Calculated properties

At the DFT (r2SCAN) level, cubic Rb2TlGaF6 [Fm-3m] shows a theoretical band gap of 4.98 eV.